DFT results

Formula	Symmetry	System	Functional	Theoretical band gap [eV]
MgCdHgS₃ (magnesium cadmium mercury sulfide)	Imm2	(010) surface plane, 8.2-Å-thick slab	DFT-r2SCAN	1.87
As1 Ga2 In2 N3 (112̄0)	P3m1	3.5-Å-thick slab	DFT-HSE06	2.63
LaAuAs (lanthanum gold arsenide)	-	(11-20) film, ~9 Å thick, indexed on the ordered crystal's axes, outermost Au replaced by Ni	DFT-HSE06	0.00
ZrTiAs (zirconium titanium arsenide)	I4/mmm	-	DFT (LDA)	0.00
Tl2LiAgIBrCl2	Pmm2	-	DFT-HSE06	2.83
La5NS4	R-3m	(11-20) surface, 7.9 Å film	HISS	0.00
Cs1 F7 H1 I1 (010)	P1̄	15.5-Å-thick slab	DFT-HSE06	6.50
SrPd₂GaSi (strontium palladium gallium silicide)	P4/nmm	(100) surface plane, 4.3-Å-thick slab	DFT-HSE06	0.00
intermetallic Zr₅AgIn₄	P4/mmm	-	DFT-HSE06	0.00
Re2 S1 Se1 Te2	P1̄	sheet, 3-layer slab	optB88-vdW	0.84
intermetallic Ta₃V₂Mo₃ (010)	Immm	6.7-Å-thick slab	DFT-HSE06	0.00
ordered Zr₀.₆Ti₀.₄S₂	C2/m	-	r²SCAN+D3(BJ)	0.65